Calculated properties

Task: estimate the RPBE result for an interfacial Si dangling bond with two Si and one Ge neighbours at HfO2/SiO2 on Si0.5Ge0.5(001) coherently strained to Si (0.6 Å into the Si0.5Ge0.5 from interface 4, the lower (001) face of Si0.5Ge0.5 against SiO2, total charge 0, reaction: Si• + H2 → Si-H + H) (remark: one path at one site in one model; the released atom ends up bonded, not free; the same calculation in HSE06 missed its lab check).
Answer: activation energy of the forward reaction 1.07 eV

Task: estimate the HISS result for an O dangling bond (backed by one Si) near the interface of SiO2 on the polar faces of 4H-SiC (3.3 Å into the amorphous SiO2 from interface 1, the Si face, (0001), of 4H-SiC against SiO2, total charge 0, reaction: O-H + H′2 → O-H′ + HH′) (remark: one path at one site in one model; the same calculation in HSE06 missed its lab check).
Answer: activation energy of the forward reaction 3.25 eV, backward barrier 3.32 eV and reaction energy, ΔE -0.07 eV

Task: estimate the DFT (r2SCAN) result for near-interfacial V_O in an amorphous HfO2/In2O3 bilayer, both layers amorphous (6.5 Å into the amorphous In2O3 from interface 2, total charge +1, reaction: H in the O vacancy → the vacancy + H on a nearby anion) (remark: one path at one site in one model; not checked against measurements).
Answer: activation energy of the forward reaction 1.11 eV, backward barrier 1.89 eV and reaction energy, ΔE -0.79 eV

Q: What does DFT (r2SCAN) give for a Si dangling bond back-bonded to three O atoms near the interface of SiO2 on Si0.75Ge0.25(001) strained to Si (3.6 Å into the amorphous SiO2 from interface 2, total charge 0, reaction: Si-H → bare Si + H on a nearby anion) (remark: one path at one site in one model; the same calculation in HSE06 missed its lab check)?
A: The activation energy of the forward reaction is 3.72 eV, the backward barrier is 1.15 eV and the reaction energy, ΔE is 2.57 eV.

Q: What does DFT (r2SCAN) give for an N(Si)2 dangling-bond defect near the interfaces of Si3N4 with the polar faces of GaN (1.8 Å into the amorphous Si3N4 from interface 2, the N face, (000-1), of GaN against Si3N4, total charge +1, reaction: among the atoms of N-H + H on an anion, a step that breaks N-H, N-Si and N-H and forms N-H, N-Si and N-H) (remark: one path at one site in one model; a more direct path may be much lower; more than one step, with one saddle converged; not checked against measurements)?
A: The activation energy of the forward reaction is 1.64 eV and the backward barrier is 2.62 eV.

Q: What does hybrid DFT (HSE06) give for near-interfacial V_O in an amorphous Al2O3/In3GaZn2O8 bilayer, both layers amorphous (0.6 Å into the amorphous In3GaZn2O8 from interface 2, total charge 0, reaction: the O vacancy + H2 → 2 H on its cations) (remark: one path at one site in one model; an end point may not be fully relaxed; not checked against measurements)?
A: The activation energy of the forward reaction is 0.61 eV.

Task: estimate the DFT (r2SCAN) result for regular In-O bond near the a-HfO2/a-In3GaZn2O8 interface (2.3 Å into the amorphous In3GaZn2O8 from interface 1, total charge 0, reaction: In-O + H2 → In-H + H-O) (remark: one path at one site in one model; the bonds that change differ from those named; not checked against measurements).
Answer: activation energy of the forward reaction 1.08 eV, backward barrier 0.39 eV and reaction energy, ΔE 0.69 eV

Q: What does RPBE give for a dangling bond on an N atom bonded to two Si, near the Si2N2O–Si(001) interface (4.7 Å into the amorphous Si2N2O from interface 2, total charge 0, reaction: N-H + H′2 → N-H′ + HH′) (remark: one path at one site in one model; not checked against measurements)?
A: The activation energy of the forward reaction is 2.60 eV, the backward barrier is 2.60 eV and the reaction energy, ΔE is 0.00 eV.

Q: What does hybrid DFT (HSE06) give for threefold-coordinated Si atom bonded to two N and one O, close to the Si4O5N2/Si(001) interface (1.9 Å into the amorphous Si4O5N2 from interface 1, total charge 0, reaction: Si• + H2O → Si-OH + H) (remark: one path at one site in one model; an end point may not be fully relaxed; more than one step, with one saddle converged; the path dips below its start; not checked against measurements)?
A: The activation energy of the forward reaction is 0.64 eV.

Q: What does hybrid DFT (HSE06) give for an O vacancy near the interface of monoclinic HfO2(001) on amorphous SiO2 (2.5 Å into the monoclinic HfO2 from interface 1, total charge +2, reaction: H in the O vacancy + H on a nearby anion → the vacancy + H2) (remark: one path at one site in one model; not checked against measurements)?
A: The activation energy of the forward reaction is 1.18 eV, the backward barrier is 0.68 eV and the reaction energy, ΔE is 0.50 eV.

Task: estimate the hybrid DFT (HSE06) result for regular O site near the interface between amorphous InGa3Zn2O8 and amorphous HfO2 on top of it (1.0 Å into the amorphous HfO2 from interface 1, total charge +1, reaction: O-H → H on another O, sought towards the channel's middle) (remark: one path at one site in one model; not checked against measurements).
Answer: activation energy of the forward reaction 0.18 eV, backward barrier 0.36 eV and reaction energy, ΔE -0.18 eV

Task: estimate the hybrid DFT (HSE06) result for near-interfacial V_O in an amorphous Al2O3/InGaZn4O7 bilayer, both layers amorphous (0.2 Å into the amorphous InGaZn4O7 from interface 2, total charge +2, reaction: H in the O vacancy + H on a nearby anion → the vacancy + H2) (remark: one path at one site in one model; not checked against measurements).
Answer: activation energy of the forward reaction 0.83 eV, backward barrier 0.88 eV and reaction energy, ΔE -0.05 eV

Q: What does RPBE give for a Si dangling orbital (•Si≡Ge2Si) in the near-interface region of HfO2/SiO2 on (001)-oriented Si0.75Ge0.25 strained to the Si lattice (0.6 Å into the Si0.75Ge0.25 from interface 4, the lower (001) face of Si0.75Ge0.25 against SiO2, total charge 0, reaction: Si-H + H′2 → Si-H′ + HH′) (remark: one path at one site in one model; the same calculation in HSE06 missed its lab check)?
A: The activation energy of the forward reaction is 2.44 eV, the backward barrier is 2.43 eV and the reaction energy, ΔE is 0.00 eV.

Task: estimate the HISS result for an O monovacancy close to the am-SiO2/beta-Ga2O3(-201) heterointerface (1.0 Å into the β-Ga2O3 from interface 1, total charge +1, reaction: H in the O vacancy → the vacancy + H on a nearby anion) (remark: one path at one site in one model; not checked against measurements).
Answer: activation energy of the forward reaction 2.30 eV, backward barrier 0.47 eV and reaction energy, ΔE 1.83 eV

Q: What does RPBE give for Si dangling bond back-bonded to two Si and one O near the SiO2/Si(001) interface (1.2 Å into the Si from interface 1, total charge 0, reaction: Si• + HF → Si-F + H) (remark: one path at one site in one model; the released atom ends up bonded, not free; more than one step, with one saddle converged; not checked against measurements)?
A: The activation energy of the forward reaction is 0.74 eV and the backward barrier is 1.75 eV.

Q: What does RPBE give for an As dangling bond (backed by one As, one Ga and one In) near the interface of Al2O3 on As-terminated In0.5Ga0.5As(001) (1.3 Å into the In0.5Ga0.5As from interface 1, the upper As-terminated (001) face of In0.5Ga0.5As against Al2O3, total charge 0, reaction: As• + HF → As-F + H) (remark: one path at one site in one model; the released atom ends up bonded, not free; an end point may not be fully relaxed; may include a change elsewhere in the stack; more than one step, with one saddle converged; the path dips below its start; not checked against measurements)?
A: The activation energy of the forward reaction is 1.05 eV.